solid Y(C12H19N2)(C5H5)2 (C12H19N2 has SMILES CC(C)N=C([N-]C(C)C)C1=CC=CC1) (molecular crystal, sp. gr. P21/c, Z(primitive) = 4) was studied in rev-vdW-DF2, where its mean Y-N bond length equals 2.332 Å, its mean Y-C bond length equals 2.655 Å, its shortest intermolecular C-H contact equals 2.67 Å, its shortest intermolecular H-H contact equals 2.22 Å and its shortest intermolecular C-C contact equals 3.57 Å.